AsSc2Se [P63/mmc] by r2SCAN, for the best-conducting or the mean polarisation (remark: above a zero of ε1 at 1.27 eV that is too damped to count) => lowest plasmon resonance energy (max-conductivity or avg. polarization) 10.45 eV
enargite (AsCu3S4) by a fit to the RPA's screening (on r2SCAN's bands) => range-separation parameter μ 1.27 Å⁻¹
Al2Bi2Ga2O9 [Pbam] by HSE06 => calculated band gap 4.16 eV
sodium hexathiohypodiphosphate (Na4P2S6) [C2/m] by a calculation of effective masses (r2SCAN on HSE06's structure, without spin-orbit coupling) => absolute CBM offset between spin channels 0.00 eV, energy separation to the next conduction band at the CBM 0.79 eV, closest approach in energy of the top valence band to the next lower band around the VBM 0.20 eV, minimum eigenvalue of the hole effective-mass tensor 0.78 m₀, m_h* along the heaviest direction 7.97 m₀, energy separation between the VBM and the opposite-spin valence band edge 0.00 eV
Dy3GaS6 [Cmc21] by r2SCAN+rVV10 => mass density 5.54 g/cc, energy relative to the most stable decomposition products -7 meV per atom [expt.: density = 5.58 g/cm³ (orthorhombic, X-ray density)]
Ca2Ga2S5 [Pbca] by r2SCAN => net magnetic moment μ 0.00 Bohr magnetons per atom
Ag2InAlSe2S2 [C2] by HSE06 => calculated direct gap E_g^dir 1.96 eV, mass density 4.87 g/cc, energy relative to the most stable decomposition products 37 meV per atom
O3-type sodium ferrite by r2SCAN+U => mass density 4.33 g/cc, energy relative to the most stable decomposition products -52 meV per atom [expt.: NaFeO2 (phase not stated): density = 4.05 g/cm³]